Computed values

Mo(C2H5)F* dissociation into MoF* and C2H5* on Mo(110) / optB88-vdW//rev-vdW-DF2 (remark: the same calculation in rev-vdW-DF2 missed its lab check) / activation energy (Ea) relative to the adsorbed reactant state 0.60 eV
reaction Ni(Me-amd)* → Ni* + Me-amd* on Ni(111), Me-amd: N,N'-dimethylacetamidinate / r2SCAN+rVV10//rev-vdW-DF2 (remark: the same calculation in rev-vdW-DF2 missed its lab check) / activation energy (Ea) relative to the adsorbed reactant state 0.51 eV